Computed values

the transition state for H diffusion into Al-terminated Al3Ti(110) (1.4 H atoms/nm², between its most stable site up to 2.15 Å deep and that 2.15 to 4.3 Å deep) was studied in rev-vdW-DF2, where its H vib. freq. (fixed host, lower of 2 modes ⊥ to path) equals 1035 cm^-1 and its ν_⊥(H) (higher of two modes perpendicular to the path, fixed host) equals 1434 cm^-1. Within rev-vdW-DF2//r2SCAN+rVV10, 1,3-dimethylimidazol-2-ylidene adsorbed on amorphous Al2O3 with 7.2 OH per nm² (coverage 0.90 per nm², intact) (remark: not checked against measurements; one small patch, and a learned potential made the glass; the surface is metastable, as it has a lower form) is found to have an adsorption energy E_ads (negative = exothermic) of -1.80 eV. Within r2SCAN-D4//ωB97X-D3(BJ), gaseous GaBr3(OMe2) (name: tribromo(dimethyl ether)gallium) (remark: not checked against measurements) is found to have a vertical ionisation energy (VIE) of 9.43 eV, an IP_ad of 9.25 eV, an adiabatic electron affinity (anion is a weakly bound complex of fragments) of 1.41 eV and an anion VDE (anion is a weakly bound complex of fragments) of 3.40 eV. Within r2SCAN+rVV10 on rescaled rev-vdW-DF2 geometries, Ni in place of one Al atom in the top plane of the Al/Ni-terminated NiAl(110) surface (remark: the same calculation in rev-vdW-DF2 missed its lab check on pure metals) is found to have a substitution energy relative to bulk Al and ferromagnetic bulk Ni of 1.79 eV and an E_segr from a like site at 4.2 Å depth to this site (negative if exothermic) of 0.52 eV.